Task: estimate the DFT-LDA result for Ge4S2SeTe (Pm).
Answer: calculated band gap Eg 0.70 eV

Task: estimate the SevenNet-l3i5 (machine-learned potential) result for lead zirconium titanium oxide (Pb₃ZrTi₂O₉) (P4mm) ((001) plane strained biaxially by -2%) (remark: doubtful: it relaxed to a cell whose proportions differ from the given one's by over 8%).
Answer: mean atomic volume 14.6 Å³/atom